DFT results

DFT-PBEsol gives AcCuSeO6 in P312 a polycrystalline shear modulus in the Voigt-Reuss-Hill approximation of 52.00 GPa, an E_Hill of 138.5 GPa, a C11 of 225.9 GPa, a C12 of 113.7 GPa, a C13 of 92.68 GPa and a C33 of 194.7 GPa. DFT-PBEsol gives K1 Li2 Na1 Se2 in P4mm a polycrystalline shear modulus in the Voigt-Reuss-Hill approximation of 15.19 GPa, an E_Hill of 38.59 GPa, a C11 of 58.75 GPa, a C12 of 8.58 GPa and a C13 of 20.76 GPa. DFT-PBEsol gives Au3 Na1 S4 Ti1 in P-43m a polycrystalline shear modulus in the Voigt-Reuss-Hill approximation of 17.25 GPa, an E_Hill of 46.61 GPa, a C11 of 84.60 GPa, a C12 of 35.96 GPa and a C44 of 13.67 GPa. DFT-PBEsol gives GaIn3As2PSb in Cm a polycrystalline shear modulus in the Voigt-Reuss-Hill approximation of 27.80 GPa, an E_Hill of 71.65 GPa, a ν_H of 0.289, an empirically predicted hardness H_V of 4.198 GPa, a v_L (polycrystal) of 4.160 km s⁻¹ and a transverse acoustic velocity v_T in polycrystalline form of 2.268 km s⁻¹. PET-OMat-S (machine-learned potential) predicts that Al2 As2 Ga1 P1 in Immm has a polycrystalline shear modulus in the Voigt-Reuss-Hill approximation of 35.76 GPa, an E_Hill of 93.37 GPa, a ν_H of 0.305, a v_L (polycrystal) of 5.250 km s⁻¹, a transverse acoustic velocity v_T in polycrystalline form of 2.779 km s⁻¹ and an elastic Debye temperature θ_D of 351.6 K. DFT-r2SCAN predicts that alpha-CdSO4 in Pmn21 has a polycrystalline shear modulus in the Voigt-Reuss-Hill approximation of 29.84 GPa, an E_Hill of 78.46 GPa, a ν_H of 0.315, a v_L (polycrystal) of 4.839 km s⁻¹ and a transverse acoustic velocity v_T in polycrystalline form of 2.516 km s⁻¹. PET-OMAD-S (machine-learned potential) gives Ga1 N7 Sc6 in I4/mmm a polycrystalline shear modulus in the Voigt-Reuss-Hill approximation of 155.9 GPa, an E_Hill of 368.1 GPa, a C11 of 401.4 GPa, a C12 of 64.23 GPa, a C13 of 103.4 GPa and a C33 of 384.7 GPa. PET-OMAD-S (machine-learned potential) predicts that Pb4CdS5 in R-3m has a polycrystalline shear modulus in the Voigt-Reuss-Hill approximation of 23.01 GPa, an E_Hill of 60.92 GPa, a C11 of 81.87 GPa, a C12 of 42.51 GPa, a C13 of 47.02 GPa and a C33 of 81.82 GPa. PET-OMat-S (machine-learned potential) gives TiVN in P4/mmm a polycrystalline shear modulus in the Voigt-Reuss-Hill approximation of 88.51 GPa, an E_Hill of 233.0 GPa, a C11 of 308.1 GPa, a C12 of 163.1 GPa, a C13 of 137.3 GPa and a C33 of 422.2 GPa. MACE-MPA-0 (machine-learned potential) predicts that Bi1 Nb1 O6 Sr2 in C2/m has a polycrystalline shear modulus in the Voigt-Reuss-Hill approximation of 43.87 GPa, an E_Hill of 117.6 GPa, a ν_H of 0.340, a v_L (polycrystal) of 5.408 km s⁻¹, a transverse acoustic velocity v_T in polycrystalline form of 2.661 km s⁻¹ and an elastic Debye temperature θ_D of 357.9 K. PET-OMAD-S (machine-learned potential) predicts that WV2B6 in P6/mmm has a polycrystalline shear modulus in the Voigt-Reuss-Hill approximation of 177.6 GPa, an E_Hill of 437.6 GPa, a C11 of 557.5 GPa, a C12 of 80.05 GPa, a C13 of 208.1 GPa and a C33 of 354.4 GPa. SevenNet-0 (machine-learned potential) gives In5 N1 Sb4 in I-4 a polycrystalline shear modulus in the Voigt-Reuss-Hill approximation of 12.88 GPa, an E_Hill of 35.27 GPa, a C11 of 59.20 GPa, a C12 of 35.63 GPa, a C13 of 38.67 GPa and a C33 of 59.76 GPa. DFT-PBEsol predicts that F6 K1 Nb1 in Fm-3m has a polycrystalline shear modulus in the Voigt-Reuss-Hill approximation of 5.78 GPa, an E_Hill of 15.55 GPa, a C11 of 43.76 GPa, a C12 of 3.20 GPa and a C44 of 1.58 GPa. PET-MAD-S 1.6 (machine-learned potential) predicts that Cd2 K2 Sn1 Te4 in C2/m has a polycrystalline shear modulus in the Voigt-Reuss-Hill approximation of 10.78 GPa, an E_Hill of 27.45 GPa, a ν_H of 0.274, a v_L (polycrystal) of 2.658 km s⁻¹, a transverse acoustic velocity v_T in polycrystalline form of 1.484 km s⁻¹ and an elastic Debye temperature θ_D of 150.2 K. DFT-PBEsol predicts that ilmenite-type MgGeO3 has a polycrystalline shear modulus in the Voigt-Reuss-Hill approximation of 99.78 GPa, an E_Hill of 252.2 GPa, a C11 of 357.1 GPa, a C12 of 138.1 GPa, a C13 of 84.38 GPa and a C33 of 291.7 GPa. DFT-PBEsol predicts that Al1 B2 Ga2 P5 in Imm2 has a polycrystalline shear modulus in the Voigt-Reuss-Hill approximation of 72.65 GPa, an E_Hill of 177.6 GPa, a maximum zone-centre phonon frequency ω_max of the modelled cell of 692.5 cm⁻¹, an alloy formation enthalpy from the Imm2 parent compounds Al3B2P5 and Ga3B2P5 of -2.696 meV/atom, a ν_H of 0.222 and an empirically predicted hardness H_V of 10.97 GPa.